Calculated properties

Calculations on Pd₆B [C2/c, no. 15] with DFT-r2SCAN yield a width of the hyperbolic region of 0.00 eV and a ⟨ε_2^inter⟩ (800–2500 nm) of 36.